* AlTeBr (Pbca): r²SCAN CBM effective mass 0.84 m_0
* GeSi<sub>2</sub>O<sub>6</sub> (P2<sub>1</sub>2<sub>1</sub>2<sub>1</sub>, no. 19): r2SCAN, without spin-orbit coupling, over all directions CBM effective mass 0.64 m_0
* lithium bismuth selenide (LiBiSe<sub>2</sub>) (Fd-3m, no. 227): HSE06 with spin-orbit coupling where it matters, over all directions CBM effective mass 0.78 m_0
* InZnNS (Pmn2<sub>1</sub>, no. 31): HSE06 with spin-orbit coupling where it matters, over all directions CBM effective mass 0.15 m_0
* alpha-stannous selenide (Pnma, no. 62): HSE06 with spin-orbit coupling where it matters, over all directions CBM effective mass 0.22 m_0
* barium calcium cadmium phosphide (BaCa<sub>2</sub>Cd<sub>6</sub>P<sub>6</sub>) (P-31m, no. 162): r2SCAN, over all directions CBM effective mass 0.15 m_0
* Bi12TiO20 (I23), carriers: electrons: HSE06 with spin-orbit coupling where it matters, over all directions CBM effective mass 0.97 m_0
* zinc tin oxide (ZnSnO<sub>2</sub>) (Cmc2<sub>1</sub>, no. 36): r2SCAN+rVV10, without spin-orbit coupling, over all directions CBM effective mass 0.49 m_0
* RhSiSe (P2<sub>1</sub>/c, no. 14): r2SCAN+rVV10, without spin-orbit coupling, over all directions CBM effective mass 0.46 m_0
* GaBeNS (P3m1, no. 156): HSE06 with spin-orbit coupling where it matters, over all directions CBM effective mass 0.31 m_0
* Na<sub>4</sub>PoO<sub>5</sub> (P-1, no. 2): r2SCAN, without spin-orbit coupling, over all directions CBM effective mass 0.54 m_0
* gallium arsenide (GaAs<sub>5</sub>) (Pbam, no. 55), carriers: electrons: HSE06 with spin-orbit coupling where it matters, over all directions CBM effective mass 0.30 m_0
* vanadium rhodium germanide (VRhGe) (F-43m, no. 216): HSE06 with spin-orbit coupling where it matters, over all directions CBM effective mass 0.49 m_0
* lead bismuth selenide (Pb<sub>12</sub>Bi<sub>2</sub>Se<sub>15</sub>) (R-3m, no. 166): HSE06 with spin-orbit coupling where it matters, over all directions CBM effective mass 0.50 m_0
* InSiPS (P1, no. 1): HSE06 with spin-orbit coupling where it matters, over all directions CBM effective mass 0.43 m_0
* In<sub>2</sub>Zn<sub>4</sub>As<sub>3</sub>I<sub>5</sub> (Cmm2, no. 35): HSE06 with spin-orbit coupling where it matters CBM effective mass 0.19 m_0
* galena (lead monosulfide), carriers: both: HSE06 with spin-orbit coupling where it matters CBM effective mass 0.11 m_0; vs experiment: electron mass = 0.16 m_e (halite)
* double perovskite MgSr<sub>2</sub>TeO<sub>6</sub> (I4/m, no. 87): r2SCAN, without spin-orbit coupling, over all directions CBM effective mass 0.45 m_0
* ZnSiCO (R3m, no. 160): HSE06 with spin-orbit coupling where it matters, over all directions CBM effective mass 0.32 m_0
* potassium lithium yttrium phosphide (KLi<sub>2</sub>YP<sub>2</sub>) (P-3m1, no. 164): HSE06 with spin-orbit coupling where it matters, over all directions CBM effective mass 0.80 m_0
* Ba2Mg3CdAs4 (C222), carriers: both: HSE06 with spin-orbit coupling where it matters, over all directions CBM effective mass 0.43 m_0
* ordered Cd<sub>0.75</sub>Zn<sub>0.25</sub>S (I-42m, no. 121): r2SCAN, without spin-orbit coupling, over all directions CBM effective mass 0.17 m_0
* Sn<sub>2</sub>Ag<sub>3</sub>Ge<sub>3</sub>P<sub>6</sub> (I-43m, no. 217), carriers: electrons: HSE06 with spin-orbit coupling where it matters, over all directions CBM effective mass 0.25 m_0
* Na<sub>2</sub>GeS<sub>3</sub> (Aea2, no. 41): r2SCAN, without spin-orbit coupling, over all directions CBM effective mass 0.72 m_0
* HfBi<sub>2</sub>O<sub>4</sub>S (P2<sub>1</sub>/c, no. 14): r2SCAN+rVV10, without spin-orbit coupling, over all directions CBM effective mass 0.30 m_0
* BeHgTe2 (No. 33), carriers: both: HSE06 with spin-orbit coupling where it matters CBM effective mass 0.31 m_0
* ScGeS<sub>3</sub> (P-31m, no. 162): r2SCAN+rVV10, without spin-orbit coupling, over all directions CBM effective mass 1.15 m_0
* KNbS2 (P63/mmc): r2SCAN+rVV10, without spin-orbit coupling, over all directions CBM effective mass 0.91 m_0
* InZn<sub>2</sub>OF<sub>5</sub> (Cmmm, no. 65): r2SCAN+rVV10, without spin-orbit coupling, over all directions CBM effective mass 0.39 m_0
* zirconium tin selenide (ZrSnSe<sub>3</sub>) (R-3, no. 148): r2SCAN+rVV10, without spin-orbit coupling, over all directions CBM effective mass 0.68 m_0
* Al<sub>2</sub>Si<sub>5</sub>C<sub>5</sub>N<sub>2</sub> (R3m, no. 160): HSE06 with spin-orbit coupling where it matters, over all directions CBM effective mass 0.38 m_0
* cesium cadmium telluride (Cs<sub>2</sub>Cd<sub>3</sub>Te<sub>4</sub>) (Ibam, no. 72): r2SCAN+rVV10, without spin-orbit coupling CBM effective mass 0.22 m_0